insertion In(CH3)3(g) + SiHCl(g) → In(SiHClCH3)(CH3)2(g) by ωB97X-D3(BJ) → In-C distance (reacting bond in the first reactant) 2.15 Å, In-C Mayer bond order (reacting bond in the first reactant) 1.03, Hirshfeld charge on the In in the first reactant 0.60 e
gas-phase protonolysis TS for In(CH3)3 + HN(CH3)2 → In(N(CH3)2)(CH3)2 + CH4, along the singlet reaction coordinate by ωB97X-D3(BJ) → In-C distance (breaking bond) 2.48 Å, In-C Mayer bond order (breaking bond) 0.48, H-N distance (breaking bond) 1.34 Å, H-N Mayer bond order (breaking bond) 0.36, In-N distance (forming bond) 2.19 Å, In-N Mayer bond order (forming bond) 0.45
the reactant complex of the gas-phase protolysis In(CH3)2(OH) + H2O → In(CH3)(OH)2 + CH4, singlet by ωB97X-D3(BJ) → In-C distance (bond that the reaction breaks) 2.13 Å, In-C Mayer bond order (bond that the reaction breaks) 1.06, H-O distance (bond that the reaction breaks) 0.97 Å, H-O Mayer bond order (bond that the reaction breaks) 0.97, In-O distance (bond that the reaction forms) 2.40 Å, In-O Mayer bond order (bond that the reaction forms) 0.31